DFT results

* Sn3Ge2 in Imm2: r²SCAN unit-cell parameter a 4.397 Å, b-axis length 4.397 Å, lattice constant c 31.16 Å, theoretical density 5.528 g/cm³, avg. NN distance rNN 2.660 Å, shortest bond length from Sn to its first coordination sphere 2.666 Å
* ZrSrSO6 in P312: HSE12s calculated smallest valence-to-conduction band gap at the same k-point 4.360 eV